Calculated properties

We ran r2SCAN+U on Cu2MnO4 (#74) and found that its density ρ is 5.79 g/cm^3, its energy relative to competing phases is 17 meV per atom and its DOS at the Fermi level is 0.15 per eV per atom.

We ran DFT-PBE on Be4SiN4 (#63) and found that its heat of formation is -1.1 eV/atom.

When Rb3YO3 (#12) is calculated with r2SCAN+rVV10, the V/N is 23 Å^3/atom.

We ran r2SCAN+U+rVV10 on TlFeCl4 (#146) and found that its density ρ is 4.45 g/cm^3 and its energy relative to competing phases is 44 meV per atom.

We ran DFT (r2SCAN) on Mg5BeSb2N2 (#123) and found that its magnetization M is 0.0 μB/atom.

We ran r2SCAN+U on Li3Ni2F9 (#1) and found that its V/N is 10 Å^3/atom.

We ran r2SCAN+rVV10 on GeO2 (#92) and found that its calculated electronic band gap is 4.1 eV. As measured, GeO2 (rutile, P42/mnm) has a band gap of 4.68 eV.

We ran r2SCAN+rVV10 on monoclinic K2TeBr6 and found that its heat of formation is -1.2 eV/atom.

We ran DFT-PBE on SrRu4Rh2As4 (#38) and found that its density ρ is 9.44 g/cm^3, its energy relative to competing phases is 30 meV per atom, its cohesive energy is 5.17 eV/atom and its DOS at the Fermi level is 0.56 per eV per atom.

When Cd(NH2)I (Pmm2) is calculated with r2SCAN+rVV10, the V/N is 18 Å^3/atom.

When CrSCl (#216) is calculated with r2SCAN+rVV10, the calculated electronic band gap is 1.7 eV.

We ran DFT-PBE on vacancy-ordered double perovskite Rb2MnCl6 and found that its heat of formation is -1.5 eV/atom.